First-principles data

Crystal, Symmetry, Theory, Result
Co3Ni, Cmmm, DFT-r2SCAN, spectral width of the hyperbolic regime 0.00 eV; mean imaginary part of the interband dielectric function from 800 to 2500 nm 37
MgCrNi6, P4/mmm, DFT-r2SCAN, mean atoms-in-molecules (AIM) basin volume for Mg 4.8 Å^3; mean atoms-in-molecules (AIM) basin volume for Cr 9.6 Å^3; mean atoms-in-molecules (AIM) basin volume for Ni 12.6 Å^3
Cu2Au6In, C2/m, DFT-r2SCAN, elastic constant C11 161 GPa; elastic constant C12 135 GPa; elastic constant C13 107 GPa; elastic constant C22 156 GPa; elastic constant C23 137 GPa; elastic constant C33 142 GPa
Cs2Zn3I8, Cm, r2SCAN+rVV10, Cs 5p orbital occupancy per atom 6.0; VBM-referenced center of mass of the occupied Cs 5p partial DOS -7.37 eV; Zn 3d orbital occupancy per atom 10; VBM-referenced center of mass of the occupied Zn 3d partial DOS -6.20 eV; I 5p orbital occupancy per atom 5.6; VBM-referenced center of mass of the occupied I 5p partial DOS -1.40 eV
AgPdPtF6, P4_2nm, DFT-r2SCAN, calculated minimum direct energy gap 0.16 eV; calculated E_g^SOC 0.16 eV
Ba8PdBi5, I-4, r2SCAN+rVV10, average volume per atom 41 Å³/atom
LaRhAu2, I4/mmm, DFT-r2SCAN, formation energy per atom -0.6 eV per atom
Ca2Cu3Ge, P6_3/mmc, DFT-r2SCAN, unscreened Drude plasma frequency ħω_p 3.50 eV; lowest volume plasmon energy E_p 12.53 eV; plasmonic figure of merit −ε′/ε″ at 633 nm 0.18; solar-weighted absorptance of an optically thick sample 42 %; light transmittance τ_v of a 10 nm layer 27 %; spectral width of the hyperbolic regime 0.00 eV